Sn2Ti2ZrS10 [C2/m, no. 12], isolated sheet, 1 ML by rVV10 => average electron effective mass 0.71 mₑ
columbite-type tin dioxide by TPSS => average electron effective mass 0.18 mₑ; vs experiment: SnO2 (P42/mnm): electron mass 0.3 m_e (density-of-states)
BaCaZn4O6 [C2/m] by PBEsol => average electron effective mass 0.28 mₑ
Bi2SSeI2 [Pm, no. 6] by HSE06+D3 => average electron effective mass 0.28 mₑ
Ra2TeF2 [I4/mmm, no. 139] by r2SCAN+D3(BJ)-ATM => average electron effective mass 0.66 mₑ
Y3NbO7 [C2221] by r²SCAN => average electron effective mass 1.17 mₑ
HgPF6Br [P1, no. 1], isolated sheet, 1 ML by PBEsol+D3 => average electron effective mass 0.54 mₑ
SnLiRbF6 [P312, no. 149] by PBEsol => average electron effective mass 0.78 mₑ
ordered Hf0.5Zr0.5Mo2O8 [Pm, no. 6] by TM => average electron effective mass 0.90 mₑ
ordered Na0.8Li0.2I [Immm, no. 71] by WC => average electron effective mass 0.27 mₑ
IrMnTiGe [F-43m, no. 216] by r²SCAN => average electron effective mass 0.54 mₑ
LuKO2 [P6_3/mmc, no. 194] by HISS+SOC => average electron effective mass 0.44 mₑ
Cs2Rb2OAt2 [I4/mmm] by r²SCAN => average electron effective mass 0.31 mₑ
Al3GaIn3N7 [Cm, no. 8] by PBEsol => average electron effective mass 0.15 mₑ
TeSe2 [C2, no. 5], isolated sheet, 3 ML by HSE06+D3 => average electron effective mass 0.64 mₑ
GaZn2NO2 [Cmc2_1, no. 36] by r²SCAN => average electron effective mass 0.18 mₑ